First-principles data

| Crystal | Symmetry | Case | Theory | Result |
|---|---|---|---|---|
| tetragonal In₅AuTe₈ | P4̄2m, no. 111 | temperature: 600, bands: hse06, carriers: holes, doping: 19 | AMSET without the carriers' screening of phonons (r2SCAN's bands fitted to HSE06's, with spin-orbit coupling) | Seebeck coefficient calculated with AMSET at 600 K and a hole concentration of 10¹⁹ cm⁻³ 340 μV K⁻¹; AMSET power factor S²σ at optimal hole doping at 600 K 10.0 μW/(cm K²); p-type PF_max (AMSET, best axis, 600 K) 16.4 μW/(cm K²); AMSET p-type PF_best/PF_worst at 600 K and the optimal doping for the best axis 650.0; dimensionless figure of merit at 600 K, optimized over hole concentration, for an assumed phonon thermal conductivity 0.34 |
| hexagonal PbCsP | P6₃mc, no. 186 | temperature: 600, bands: hse06, carriers: holes, doping: 19 | AMSET without the carriers' screening of phonons (r2SCAN's bands fitted to HSE06's, with spin-orbit coupling) | Seebeck coefficient calculated with AMSET at 600 K and a hole concentration of 10¹⁹ cm⁻³ 347 μV K⁻¹ |